{"compound": "tetragonal CsCuWS4 (100) surface", "space_group": "I-4", "system": "against: water", "method": "band alignment (HSE06, as a correction to r²SCAN+rVV10)", "height of the HSE06 conduction band edge above the water reduction level at pH 7 [eV]": 0.49, "VBM offset below the O₂/H₂O redox level at pH 7 (HSE06) [eV]": 0.94, "HSE06 limiting driving force for water splitting at pH 7 on the most stable surface [eV]": 0.49}
{"compound": "orthorhombic InNHBr (010) surface", "space_group": "Pmn21", "system": "against: water", "method": "band alignment (HSE06, as a correction to r²SCAN+rVV10)", "height of the HSE06 conduction band edge above the water reduction level at pH 7 [eV]": -0.52, "VBM offset below the O₂/H₂O redox level at pH 7 (HSE06) [eV]": 1.91, "lesser of the available HER and OER overpotentials in neutral water at the HSE06 level [eV]": -0.52}